First-principles data

compound & space group & case & method & remark & result \\
\hline
Ta_Nb point defect in R3c LiNbO$_3$, located at the 180° domain wall with wall plane (11$\bar{2}$0) & - & Y-type domain wall, defect charge 0, position (0.5, 0.5, 0.5) referred to the paraelectric parent's rhombohedral cell, one defect per 82 Å² in the wall plane & r2SCAN on r2SCAN+rVV10 geometries & not checked against measurements & energy barrier for the domain wall to step through the defect in the easier direction 0.172 eV; barrier to the wall stepping through the defect in the less favourable direction 0.173 eV; ΔE$_{barrier}$ for the DW to pass the defect, overall, easier direction 0.260 eV; overall activation energy for the domain wall to cross the defect, harder direction 0.260 eV; domain-wall propagation barrier in the absence of the defect, at equal wall area 0.214 eV \\
cadmium(II) telluride & F$\bar{4}$3m, no. 216 & (111) coherent twin boundary, rotational twin, 2% biaxial compressive strain in-plane & HSE06 on r2SCAN geometries & - & potential energy offset for electrons across the fault, cation-face side minus anion-face side 0.002 eV \\
the gas-phase ion-pair formation e⁻ + GaMe2(SiMe3) → GaMe2⁺ + SiMe3⁻ + e⁻ & - & - & ωB97M-V//ωB97X-D3(BJ) & not checked against measurements & 0 K thermochemical threshold energy 7.94 eV \\
a parallel bilayer of PtSe2 on HfSe2 midway between AbC AbC and AbC BcA stacking & - & sites lettered from the bottom, anions in capitals, strained to a common lattice & optB86b-vdW & not checked against measurements & potential step (top vacuum minus bottom vacuum) -17.0 mV \\
α-Al2O3 & R-3c & F on O's site next to Ge on Al's site, charge 0, atom: Al with 5 O at 1.80 to 1.99 Å and 1 F at 1.91 Å, 1.9 Å from the defect & PBEsol ΔSCF on r2SCAN geometries & such values missed their lab check, which had only other elements & Al 2p XPS chemical shift relative to the defect-free host 0.40 eV \\
the gas-phase dissociation SiH(NHMe)⁻ → Si(NHMe) + H⁻ & - & - & ωB97M-V//ωB97X-D3(BJ) & not checked against measurements; more diffuse functions might bind the anion more; the ion is at best metastable & reaction energy for dissociation at 0 K 2.38 eV \\
oxygen vacancy near the a-Al$_2$O$_3$/a-InGaZnO$_4$ interface & - & 5.1 Å into the amorphous Al2O3 from interface 2, total charge +2, reaction: H in the O vacancy + H on a nearby anion → the vacancy + H2 & hybrid DFT (HSE06) & one path at one site in one model; the products have a lower arrangement; not checked against measurements & E$_a$,rev 0.10 eV; reaction energy, ΔE 0.96 eV \\
niobium metal & Im$\bar{3}$m, no. 229 & vacancy-mediated migration of titanium, occupying the Nb lattice site, associated with a missing Nb atom & RPBE on r2SCAN geometries & not checked against measurements & 3D migration barrier 0.56 eV; maximum saddle-point energy of the dopant-moving jumps, with the lowest dopant–vacancy pair as zero 0.47 eV; solute–vacancy binding energy (positive = attractive) 0.13 eV \\
clean copper (111) surface & - & CF3C2H4SH adsorbed, lateral cell area: 0.88 nm² & RPBE//r2SCAN+rVV10 & not checked against measurements & molecular adsorption energy (negative if bound) 0.20 eV \\
amorphous InGaZnO4 of low density (4.75 g/cm³) & - & O atom (bonded to 2 In and 1 Ga at 1.84 to 2.20 Å), defect-free, quenched sample 7 & r2SCAN with semicore states & such values missed their lab check; a learned potential made the glass & ¹⁷O quadrupole coupling constant (C_Q) 4.88 MHz \\
Ni$_4$Nb$_5$P$_4$ & I4/m, no. 87 & cell and coordinates from the r²SCAN meta-GGA & hybrid DFT (HSE06) & - & resistivity–mean free path product for transport along a, constant-λ approximation 29.4 ×10⁻¹⁶ Ω m²; ρλ along the c axis at constant λ 20.6 ×10⁻¹⁶ Ω m²; ρ·λ (constant-MFP model, with ρ taken as 3/Tr σ) 25.7 ×10⁻¹⁶ Ω m² \\
reaction TiCl4* + SiCl3* → TiCl3* + SiCl4* on Si-terminated C49-TiSi2(021) (axes a < c < b) & - & - & harmonic transition-state theory on RPBE//rev-vdW-DF2 & the path may rise further; only an estimate, as no saddle converged; further bonds break past the saddle & log10 k$_{fwd}$ (s⁻¹ per site, unit coverages) at 200 °C 8.4; log10 k$_{fwd}$ (s⁻¹ per site, unit coverages) at 300 °C 9.0; log10 k$_{fwd}$ (s⁻¹ per site, unit coverages) at 400 °C 9.5 \\
MoOBr$_4$* dissociation to MoBr$_4$* + O* at the (321) surface of molybdenum & - & - & rev-vdW-DF2 & this method missed its lab check; only an estimate, as no saddle converged; further bonds break past the saddle & intrinsic activation energy of the surface step, from the adsorbed reactant 0.26 eV; saddle-point energy with respect to the gaseous reactant -6.33 eV \\
H-terminated Si(001)-(2×1) with one subsurface P atom directly below the reaction site & - & reaction H* + H* → H2(g) (recombinative desorption) at neighbouring atoms of two dimers in one row (Si-H and Si-H), 2.36 nm² slab cell & rev-vdW-DF2//r2SCAN+rVV10 & r2SCAN+rVV10 missed its lab check on barriers & E$_a$ 1.55 eV; reverse activation energy from the adsorbed products 0.48 eV \\
an isolated pair of neutral Be and Tc atoms & - & lowest electronic state found, spin-unrestricted & scalar-relativistic r2SCAN & - & ⟨S²⟩ at 0.35 Å 0.75; ⟨S²⟩ at 0.4 Å 0.75; ⟨S²⟩ at 0.45 Å 0.75; ⟨S²⟩ at 0.5 Å 0.75; ⟨S²⟩ at 0.6 Å 0.75; ⟨S²⟩ at 0.7 Å 0.75 \\
the gas-phase reaction BEtCl2 → BHCl2 + C2H4 & - & - & PBE0-D3(BJ) & the same calculation in ωB97M-V missed its lab check & ΔH‡ (298 K), one step 177.7 kJ mol⁻¹; activation entropy ΔS‡ at T = 298 K and p = 1 bar for a single step -15 J/(mol K) \\